Simulation summary

[rev-vdW-DF2] Hf(NH3)Cl4*-to-Hf(HCl)(NH2)Cl3* step over the Hf/N-terminated HfN(100) facet (remark: this method missed its lab check; the program warned about an electronic state): activation barrier from the adsorbed reactant = 1.62 eV
[RPBE//rev-vdW-DF2] the reaction RuF4* → RuF3* + F* on Al-terminated RuAl(100) precovered with 11.2 F per nm², 1.07 nm² cell (remark: the surface itself rearranges; the layer rearranges into a higher form than its reference, and a lower one may exist): activation barrier from the adsorbed reactant = 0.77 eV, reverse activation barrier from the separately adsorbed products = 0.67 eV, energy of the transition state less that on the clean surface, both relative to the gas = 4.85 eV
[optB88-vdW//rev-vdW-DF2] cyclo[CH(SiCl)CHCHCHCH]* → Cp(ads) + SiCl* on the Si-terminated (111) surface of CoSi2 (remark: the same calculation in rev-vdW-DF2 missed its lab check): activation barrier from the adsorbed reactant = 1.00 eV
[optB88-vdW//rev-vdW-DF2] the reaction Cu(hfac)(vtms)* → Cu(hfac)* + vtms* on Al-terminated θ-CuAl2(001), hfac: hexafluoroacetylacetonate, vtms: vinyltrimethylsilane, SiC5H12 (remark: the same calculation in rev-vdW-DF2 missed its lab check; it probably has a faster way to split; only an estimate, as no saddle converged): activation barrier from the adsorbed reactant = 0.99 eV, energy of the transition state relative to the gas-phase reactant = -2.69 eV